Au2BaMgZn, (100) slab, about 9 Å thick, with Cd for the outermost Au | HISS | calculated band gap: 0.00 eV
AsN2PV4 (11-20) surface in #187, 7.5 Å film | DFT (PBEsol) | calculated band gap: 0.00 eV
Cs2PbZn2S4 in C2/m, (010) surface, 6.1 Å film | DFT (PBEsol) | calculated band gap: 1.79 eV
C3Hf2V2 (001) surface in #12, 5.0 Å film | HSE06 hybrid DFT | calculated band gap: 0.00 eV